Calculated properties

Calculations on Mn substituting for Fe in Zr2FePtSb2 (I-42d) (1 in 4) with BLYP yield a total magnetic moment per cell of 1 μB and a maximum local spin moment of 1.063 μB.